Calculated properties

With r2SCAN+rVV10, we obtain for a surface W atom (bonded to 10 W, and to O and C of the adsorbate; 0.1 Å above the adsorbate-free surface's top heavy atom; one of 2 alike) beside intact adsorbed RuCpEt(CO)2 on clean W(110) (surface concentration Γ = 0.88 nm⁻²) a length of the shortest tungsten–tungsten bond of 2.65 Å, a largest bonded W–W distance of 3.20 Å, a surface–adsorbate W–O bond length of 2.15 Å and a surface–adsorbate W–C bond length of 2.22 Å.